First-principles data

DD-PBE0 on HSE06 geometries gives substitutional Cr on the Si site in β-Si3N4 (charge -2, spin 2, about Cs symmetry, nucleus: Si with 4 N at 1.66 to 1.75 Å, 3.11 Å from the atom with the most spin, mean of 2 alike) (remark: the isotropic part lacks core polarization) an A_iso(²⁹Si) of -8.40 MHz and an anisotropic HF interaction constant b for ²⁹Si (defined by A∥ = a + 2b) of -0.63 MHz.
DFT-HSE06 predicts that Au on Si's site next to interstitial C in diamond cubic Si (Fd-3m) (charge -2, spin 1/2, about Cs symmetry, nucleus: Si with 1 C at 1.81 Å and 3 Si at 2.34 to 2.42 Å, 1.81 Å from the atom with the most spin) (remark: the isotropic part lacks core polarization) has an A_iso(²⁹Si) of 29.5 MHz and an anisotropic HF interaction constant b for ²⁹Si (defined by A∥ = a + 2b) of -0.65 MHz.
DFT-HSE06 gives P on Si's site next to interstitial C in 4H-SiC (P63mc) (4H polytype, charge 0, spin 1/2, on the hexagonal site of Si, about Cs symmetry, nucleus: Si with 4 C at 1.83 to 1.89 Å, 3.62 Å from the atom with the most spin, mean of 2 alike) (remark: the isotropic part lacks core polarization) an A_iso(²⁹Si) of -13.0 MHz and an anisotropic HF interaction constant b for ²⁹Si (defined by A∥ = a + 2b) of -0.97 MHz.
DFT-HSE06 gives Al on Si's site next to F on O's site in alpha-quartz SiO2 (P3221) (charge +1, spin 1/2, about C1 symmetry, nucleus: Si with 4 O at 1.60 to 1.63 Å, 3.65 Å from the atom with the most spin) (remark: HSE06, which gave the structure, may spread the hole too far; the isotropic part lacks core polarization) an A_iso(²⁹Si) of 13.6 MHz and an anisotropic HF interaction constant b for ²⁹Si (defined by A∥ = a + 2b) of -0.46 MHz.